Simulation summary

compound; space group; system; functional; remark; p contribution to the site's PAW-sphere spin magnetisation [electrons]
monoclinic hafnium oxide; P21/c, monoclinic; point defect B_Hf, charge +1, spin 1, about C1 symmetry, nucleus: O with 3 Hf at 2.08 to 2.18 Å and 1 O at 2.19 Å, 4.69 Å from the atom with the most spin; HSE06; a lower, rearranged state exists; 0.267
sinoite (disilicon dinitride oxide); -; V_Si-V_O associate, charge 0, spin 1, about C1 symmetry, nucleus: N with 2 Si at 1.70 to 1.71 Å, 3.0 Å from the atom with the most spin; HSE06; the ground state is unsure; 0.488
wurtzite gallium nitride; P63mc, hexagonal; N_i-B_Ga associate, charge +2, spin 1/2, about Cs symmetry, nucleus: N with 1 B at 1.47 Å and 3 Ga at 1.98 to 2.12 Å, 2.41 Å from the atom with the most spin; HSE06; -; 0.017
rutile (titanium dioxide); -; point defect Fe_Ti, charge 0, spin 2, about D2h symmetry, nucleus: O with 2 Ti at 1.88 to 1.89 Å and 1 Fe at 2.05 Å, 2.05 Å from the atom with the most spin, mean of 2 alike; HSE06; -; 0.059
α-alumina; -; point defect Cu_Al, charge 0, spin 1, about C3 symmetry, nucleus: O with 3 Al at 1.84 to 1.95 Å and 1 Cu at 1.93 Å, 1.93 Å from the atom with the most spin, mean of 3 alike; HSE06; -; 0.122
α-quartz SiO2; P3221; Mg on Si's site next to P on Si's site, charge 0, spin 1/2, about C1 symmetry, nucleus: O with 1 Si at 1.65 Å and 1 Mg at 1.99 Å, with the most spin; HSE06; HSE06, which gave the structure, may spread the hole too far; 0.612
beta-silicon nitride; -; V_N-P_Si associate, charge +1, spin 1/2, on the N site with 3 Si at a mean 1.74 Å, about C1 symmetry, nucleus: N with 3 Si at 1.72 to 1.74 Å, 4.48 Å from the atom with the most spin; HSE06; this charge is never the stable one; 0.040
monoclinic zirconia; P21/c, monoclinic; point defect Sb_Zr, charge 0, spin 1/2, about C1 symmetry, nucleus: O with 1 Sb at 2.01 Å and 2 Zr at 2.07 to 2.17 Å, 2.01 Å from the atom with the most spin; HSE06; this charge is never the stable one; 0.061
bixbyite indium oxide; Ia-3, cubic; Si_In-N_O associate, charge +3, spin 1/2, on the In site with 6 O at a mean 2.19 Å, about C1 symmetry, nucleus: O with 1 Si at 1.82 Å and 3 In at 2.20 to 2.33 Å, 2.7 Å from the atom with the most spin; HSE06; -; 0.020
beta-gallium oxide; -; H_i-V_Ga associate, charge -1, spin 1/2, on the Ga site with 4 O at a mean 1.84 Å, about Cs symmetry, nucleus: O with 2 Ga at 1.98 Å, with the most spin; HSE06; -; 0.733
InGaZnO4; P2/m; Al on Zn's site next to a vacancy of Zn, Ga and Zn ordered in rows, charge 0, spin 1/2, about C1 symmetry, nucleus: O with 1 Ga at 1.90 Å and 1 Zn at 2.00 Å, with the most spin; HSE06; this charge is never the stable one; 0.676
zircon-type hafnium silicate; -; point defect V_Si, charge -1, spin 1/2, about C1 symmetry, nucleus: O with 1 O at 1.31 Å and 2 Hf at 2.17 to 2.30 Å, 1.31 Å from the atom with the most spin; HSE06; -; 0.207